First-principles data

Within HSE06, La on Hf's site next to interstitial Cu in monoclinic HfO2 (P21/c) (in its lowest form at each charge) (remark: not checked against measurements) is found to have a change in formation energy at a hydrostatic volume change of -1.5% (charge 0) of 338 meV, a change in formation energy at a hydrostatic volume change of +1.5% (charge 0) of -372 meV, a change in formation energy at -2% biaxial strain in the (001) plane (charge 0) of 702 meV, a change in formation energy at +2% biaxial strain in the (001) plane (charge 0) of -748 meV, a change in formation energy at -1% strain under uniaxial stress along [100] (charge 0) of 112 meV and a change in formation energy at +1% strain under uniaxial stress along [100] (charge 0) of -122 meV.

Within PBEsol, the band of the Si-O stretch of OH bonded to Si (mixed with the motion of the slab's own bonds; 2 modes per cell) at the reacting site before the step O-HfI3* + NH3 → O-HfI2(NH2)* + HI (earlier: HfI4 binds at O-H and loses I as HI) on (101) surface of α-cristobalite SiO2 with 4.9 Q³ silanols/nm² (1.6 nm² cell) (remark: such values missed their lab check in r2SCAN+rVV10) is found to have a harmonic wavenumber (intensity-weighted mean) of 957 cm-1.

Within HSE06 ΔSCF on r2SCAN+rVV10 geometries, a C atom (in C4H10AlO; bonded to 2 H, O and C) of the adsorbed product of the step O-AlEt2* + H2O2 → O-AlEt(OEt)* + H2O (earlier: AlEt3 monomer binds at O-H and loses Et as C2H6) on hydroxylated alpha-phase Al2O3 (0001) with 15.3 × 10¹⁴ bridging OH groups per cm² (coverage 0.73 per nm²) (remark: not checked against measurements; the product may have lower forms) is found to have a core-level C 1s binding-energy shift (relative to C bonded to 3 H and C in gaseous AlEt3) of 0.16 eV.

solid Cr(C6H5F)(CO)3 (C6H5F has SMILES Fc1ccccc1) (molecular crystal, space group P21/c, 4 formula units per primitive cell) was studied in r2SCAN-D4//rev-vdW-DF2 (remark: the same calculation in rev-vdW-DF2 missed its lab check on differences between like compounds; melting and decomposition are ignored; this method overstates metal-organics' vapor pressures, on average over tenfold), where its log10 of the vapor pressure in Pa (25 °C) equals -0.3, its log10 of the vapor pressure in Pa (75 °C) equals 2.0, its log10 of the vapor pressure in Pa (125 °C) equals 3.8 and its sublimation temperature at a vapor pressure of 1 Torr equals 351 K.

A surface Ta atom (bonded to 10 Ta, and to Cl and Si of the adsorbate; 0.1 Å above the adsorbate-free surface's top heavy atom; Ta-Ta 2.81 to 3.39 Å, Ta-adsorbate Cl 2.60 Å, Ta-adsorbate Si 2.82 Å) beside reacted SiHCl3 (split into ClSi (on Ta), H (on Ta) and 2 × Cl (on Ta)) on pristine Ta(110) (coverage 0.81 per nm²) was studied in PBEsol ΔSCF on r2SCAN+rVV10 geometries (remark: its lab check passed, but had no case like this; other products may be lower), where its core-level Ta 4f7/2 binding energy (from the Fermi level, calibrated to one measured line) equals 22.20 eV and its core-level Ta 4f7/2 binding-energy shift (relative to the substrate's own line) equals 0.64 eV.

Re on Zn's site in MgZn3Se4 (P-43m) (an ordered alloy) was studied in HSE06, where its distance from the Re atom to its nearest neighbour, Se (charge 0) equals 2.55 Å and its displacement of the Re atom from the lattice site (charge 0) equals 0.06 Å.

diffusion of the interstitial C along the coincidence interface of NiAl(110) with O-terminated α-quartz SiO2(0001) (matched at 15:8 surface cells, rotated by 30°, SiO2 strained by 2.9% and 0.8%) was studied in RPBE (remark: the same calculation in r2SCAN missed its lab check; an idealized interface; some host atoms leave their sites in the lowest form), where its migration barrier (along [001]) equals 1.52 eV, its migration barrier (along [1-10]) equals 1.52 eV, its migration barrier in the easiest direction minus the bulk's equals 1.11 eV and its migration barrier in the easiest direction minus the bulk's, plus the segregation energy equals -1.22 eV.

Within DD-PBE0, nitrogen incorporated in place of oxygen in an amorphous Ga-Zn-O network (Ga-to-Zn ratio of 5 to 1) (mean over sites) (remark: a learned potential made the glass; not checked against measurements, and a related check on crystals missed; a single hole may be bound too weakly) is found to have an effective correlation energy U of 0.14 eV.

antipolar orthorhombic (Pbca) ZrO2 with Ti on 12.5% of the cation sites (clamped to the polar phase's (001) plane at 0% biaxial strain, in its own lowest orientation, one quasi-random Zr28Ti4O64 cell) was studied in r2SCAN+rVV10 (remark: not checked against measurements), where its shortest edge of the pseudocubic cell equals 4.985 Å, its middle edge of the pseudocubic cell equals 5.017 Å and its longest edge of the pseudocubic cell equals 5.260 Å.

An F atom (bonded to Cl; accepting an H bond from N; one of 3 alike) of intact adsorbed ClF3 on NH2/H-terminated Si(100)-(2×1) (one of each per dimer, all NH2 on the same side of the dimer row) (coverage 0.85 per nm²) was studied in r2SCAN ΔSCF on r2SCAN+rVV10 geometries (remark: not checked against measurements; at best metastable, as a reacted form is lower), where its initial-state part of the F 1s shift (relative to F bonded to Cl in gaseous ClF3, a mean over 3 such atoms) equals -2.46 eV.

Within HSE06 on r2SCAN geometries, an O atom (bonded to 2 Ga and 1 Zn; 2.04 Å from the defect) at an O vacancy (charge 0; the missing O was bonded to 2 Ga and 2 Zn; nearest metals Ga at 1.2 Å, Ga at 1.6 Å, Zn at 2.4 Å, Zn at 2.4 Å and Zn at 3.4 Å) in amorphous gallium zinc oxide with an atomic Ga:Zn ratio of 1:1 (remark: such values missed their lab check; a learned potential made the glass) is found to have a quadrupole coupling C_Q of ¹⁷O of 5.71 MHz.

Within DD-r2SCAN, a Zn_Zr center in m-ZrO2 (net spin 2 μB at charge +2 and 1 μB at charge +1) (remark: the same atoms are lower as another defect; one charge is never the lowest (negative U)) is found to have a mass-weighted displacement ΔQ between the charge states (+2/+1) of 3.53 amu^½ Å and a largest displacement of an atom between the charge states (+2/+1) of 0.34 Å.